Calculated properties

SnPtSe4 (space group P-3m1, #164) ((0001)-plane biaxial strain: -0.5%) was studied in r2SCAN, where its density of states within about 0.2 eV of the Fermi level equals 0.102 states/eV per atom.
SmPd2Ga2 (space group I4/mmm) was studied in PBEsol, where its density of states within about 0.2 eV of the Fermi level equals 2.336 states/eV per atom, its spin polarisation near the Fermi level equals 73.11 % and its largest spin moment on one atom equals 5.612 μB.
Hf2Au (space group I4/mmm, #139) ((001)-plane biaxial strain: +4.5%) was studied in WC, where its density of states within about 0.2 eV of the Fermi level equals 0.620 states/eV per atom, its mean Fermi velocity equals 3.508 10⁵ m/s, its energy relative to the unstrained cell equals 35.08 meV/atom and its mean in-plane stress, positive in tension equals 5.588 GPa.
Within WC, CrTaC2 (space group P4/mmm, #123) is found to have a density of states within about 0.2 eV of the Fermi level of 0.563 states/eV per atom, a mean Fermi velocity of 3.186 10⁵ m/s, a spin polarisation near the Fermi level of 46.03 % and a largest spin moment on one atom of 2.102 μB.
Within AM05, Ta2GaC MAX phase (space group P63/mmc) is found to have a density of states within about 0.2 eV of the Fermi level of 0.374 states/eV per atom.
Within PBE+D3(BJ), MoReS2Se2 (space group P-6m2, #187) ((0001)-plane biaxial strain: +0.5%) is found to have a density of states within about 0.2 eV of the Fermi level of 0.416 states/eV per atom, an energy relative to the unstrained cell of 0.434 meV/atom and a mean in-plane stress, positive in tension of 0.863 GPa.
Within vdW-DF-C09, NbRu (space group P4/mmm) (at 20 GPa) (remark: doubtful: the average over energy may be far from the value at the Fermi level itself, and can even change the other way) is found to have a density of states within about 0.2 eV of the Fermi level of 1.084 states/eV per atom.
Within PBEsol, epsilon-TaN (space group P-62m, #189) (biaxially strained by +1.5% in the (10-10) plane, cell otherwise fixed) is found to have a density of states within about 0.2 eV of the Fermi level of 0.102 states/eV per atom, an energy relative to the unstrained cell of 12.34 meV/atom and a mean in-plane stress, positive in tension of 11.28 GPa.
Within PBEsol, Mn2CuAl (space group Pmmm, #47) is found to have a density of states within about 0.2 eV of the Fermi level of 0.804 states/eV per atom, a mean Fermi velocity of 3.146 10⁵ m/s, a spin polarisation near the Fermi level of -35.89 % and a largest spin moment on one atom of 2.628 μB.
Within PW91, InBSb2 (space group R3m, #160) is found to have a density of states within about 0.2 eV of the Fermi level of 0.174 states/eV per atom and a mean Fermi velocity of 4.195 10⁵ m/s.
Within GFN1-xTB (tight binding), NbMoSe4 (space group P-6m2, #187) ((0001)-plane biaxial strain: -1.2%) (remark: doubtful: it relaxed to a cell whose proportions differ from the given one's by over 8%) is found to have a density of states within about 0.2 eV of the Fermi level of 0.794 states/eV per atom, an energy relative to the unstrained cell of 2.140 meV/atom and a mean in-plane stress, positive in tension of -1.683 GPa.
Ge4Si3C (space group Cm, #8) ((001)-plane biaxial strain: -2.4%) was studied in PBEsol, where its density of states within about 0.2 eV of the Fermi level equals 0.129 states/eV per atom, its energy relative to the unstrained cell equals 12.02 meV/atom and its mean in-plane stress, positive in tension equals -4.280 GPa.